tetragonal titanium molybdenum carbide (Ti4MoC4) (I4/m)
functional: TASK
density of electronic states g(E) within roughly 0.4 eV on either side of the Fermi level: 0.406 states/eV per atom

tetragonal Ag2CuS4Sb (I-42m), As replacing S, substituted fraction x = 1/16
functional: DFT-LDA
density of electronic states g(E) within roughly 0.4 eV on either side of the Fermi level: 0.281 states/eV per atom

monoclinic Mo3S5SeTaTe2 (Cm)
functional: r²SCAN+D3(BJ)
mean interatomic distance between selenium and its 3 nearest neighbouring atoms: 2.541 Å
mean interatomic distance between sulfur and its 3 nearest neighbouring atoms: 2.413 Å

Fe2CuAl3, (110) film, about 8 Å thick, with Mn for the outermost Cu
functional: HSE
calculated energy band gap: 0.00 eV

AgSn2As3 (Cc), Ge substituting for As (site 1 of 3), 1 in 18
functional: HSE
remark: doubtful: it includes the strain energy of another functional's geometry
substitutional energy: 0.79 eV

tetragonal Ta2Ni9Al intermetallic (P4/mmm)
functional: SG4
density of electronic states g(E) within roughly 0.4 eV on either side of the Fermi level: 0.846 states/eV per atom

LaNiO6I (P312)
functional: HSE
volume: 13.4 Å³/atom

monoclinic O7Si3Zn (Cc), neutral Si-on-Zn antisite, 44-atom supercell
functional: HSE
calculated largest Eg near the Fermi energy: 4.613 eV
calculated energy of the lowest unoccupied state relative to the highest occupied state: 4.613 eV